Within DFT (PBEsol), Cs2HgSnTe4 in I-42m, No. 121 is found to have an elastic Debye temperature of 110.8 K.

Within MACE-MPA-0 (machine-learned potential), IrRh3Co4Al8 in P4/mmm is found to have an elastic Debye temperature of 530.2 K.

Zr2CoNiBi2 in P-4m2, No. 115 was studied in r2SCAN meta-GGA, where its elastic Debye temperature equals 304.1 K.

HfTi2Pt2NiAl3 in Amm2, No. 38 was studied in r2SCAN meta-GGA, where its elastic Debye temperature equals 367.8 K.

InGaS2Se in Cm, No. 8 was studied in DFT (PBEsol), where its elastic Debye temperature equals 210.0 K.

Within DFT (PBEsol), Zr3Pt3ZnAl2 in Amm2, No. 38 is found to have an elastic Debye temperature of 283.5 K.

trigonal potassium hexahydridosilicate was studied in DFT (PBEsol), where its elastic Debye temperature equals 415.2 K.

Ru2PtAl3 in Cmmm, No. 65 was studied in DFT (PBEsol), where its elastic Debye temperature equals 491.3 K.

PbCdSn2Te4 in Pmmm was studied in PET-OMat-S (machine-learned potential), where its elastic Debye temperature equals 174.9 K.

Mo5Ag in C2/m, No. 12 was studied in DFT (PBEsol), where its elastic Debye temperature equals 403.5 K.

Within DFT (PBEsol), MgPbSSe in P-6m2, No. 187 is found to have an elastic Debye temperature of 240.7 K.

Within DFT (PBEsol), Ru3GaAl2 in Cmmm, No. 65 is found to have an elastic Debye temperature of 499.2 K.

Within r2SCAN meta-GGA, RbYTlInI6 in R3, No. 146 is found to have an elastic Debye temperature of 69.54 K.

Within DFT (PBEsol), calcium metaniobate in C2/m, No. 12 is found to have an elastic Debye temperature of 469.2 K.

Pt2AgB in P21/m was studied in DFT (PBEsol) (remark: doubtful: it relaxed to a cell whose proportions differ from the given one's by over 8%), where its elastic Debye temperature equals 272.7 K.

CsClF2 in C2/m, No. 12 was studied in DFT (PBEsol), where its elastic Debye temperature equals 109.8 K.

Zr3GaN in Cmcm, No. 63 was studied in DFT (PBEsol), where its elastic Debye temperature equals 467.1 K.

Within SevenNet-l3i5 (machine-learned potential), ScFe2GeC in Cmcm, No. 63 is found to have an elastic Debye temperature of 394.4 K.

Within SevenNet-l3i5 (machine-learned potential), ZrCr3Mo3P4 in P-6m2, No. 187 is found to have an elastic Debye temperature of 414.4 K.

Y2Au2Hg3 in C2/m, No. 12 was studied in PET-MAD-S 1.6 (machine-learned potential), where its elastic Debye temperature equals 140.9 K.

Ru3RhAl8 in Immm was studied in SevenNet-l3i5 (machine-learned potential), where its elastic Debye temperature equals 323.8 K.

Within DFT (PBEsol), NbW2Mo in Immm, No. 71 is found to have an elastic Debye temperature of 389.4 K.

Mo6CuPt in Pm-3 was studied in AM05, where its elastic Debye temperature equals 422.6 K.

Within PET-OMat-S (machine-learned potential), TiNb2Cu12 in I4/m, No. 87 is found to have an elastic Debye temperature of 256.2 K.

Within DFT (PBEsol), Ta3NbC in C2/m, No. 12 is found to have an elastic Debye temperature of 339.1 K.

Zr3AlO in Cmcm was studied in r2SCAN meta-GGA, where its elastic Debye temperature equals 463.7 K.

AlGa3S4Se2 in Cm, No. 8 was studied in r2SCAN meta-GGA, where its elastic Debye temperature equals 285.6 K.

Ni4Au2Cu3 in C2/m was studied in MACE-MPA-0 (machine-learned potential), where its elastic Debye temperature equals 304.8 K.

CuNiCo6Al4 in I4/mmm, No. 139 was studied in PET-OMat-S (machine-learned potential), where its elastic Debye temperature equals 519.3 K.

Within r2SCAN meta-GGA, WNi2 in P6/mmm, No. 191 is found to have an elastic Debye temperature of 404.4 K.

Within EAM (force field), Ti6TaMoCu4 in I4/mmm (remark: doubtful: it relaxed to a cell whose proportions differ from the given one's by over 8%) is found to have an elastic Debye temperature of 338.6 K.

TaNb2Mo13 in P4/mmm, No. 123 was studied in r2SCAN meta-GGA, where its elastic Debye temperature equals 446.1 K.